Calculated properties

## amorphous Ga2O3, interstitial H (charge 0; as unbonded H; nearest metals Ga at 2.4 Å, Ga at 2.4 Å, Ga at 2.5 Å, Ga at 2.7 Å and Ga at 3.0 Å)
hybrid DFT (HSE06) results
remark: not checked against measurements; a learned potential made the glass
energy relative to the mean of the two neighbouring charge states (positive if this form is never stable, counting only the hydride at -1): 1.94 eV

## amorphous InGaZnO4 (cooled at 270 K/ps), interstitial H (charge 0; as H on metal; nearest metals Zn at 1.8 Å, Ga at 2.0 Å, Zn at 2.7 Å, In at 3.1 Å and Ga at 3.1 Å)
hybrid DFT (HSE06) results
remark: not checked against measurements; a learned potential made the glass; the structure isn't a minimum in HSE06
energy relative to the mean of the two neighbouring charge states (positive if this form is never stable, counting only the hydride at -1): 2.22 eV

## amorphous In-Ga-Zn oxide (In:Ga:Zn = 2:1:1), O vacancy holding one H (charge 0; as H on metal; the missing O was bonded to 3 In and 1 Zn; nearest metals In at 2.0 Å, In at 2.1 Å, In at 2.4 Å, Zn at 2.5 Å and Zn at 3.5 Å)
hybrid DFT (HSE06) results
remark: not checked against measurements; a learned potential made the glass; it may ionize in a larger cell
energy relative to the mean of the two neighbouring charge states (positive if this form is never stable): 0.64 eV

## amorphous In-Ga oxide (In:Ga = 1:1), O vacancy holding one H (charge 0; as H on metal; the missing O was bonded to 3 In and 1 Ga; nearest metals Ga at 2.1 Å, In at 2.5 Å, In at 2.7 Å, In at 3.2 Å and In at 3.2 Å)
hybrid DFT (HSE06) results
remark: not checked against measurements; a learned potential made the glass
energy relative to the mean of the two neighbouring charge states (positive if this form is never stable): 0.99 eV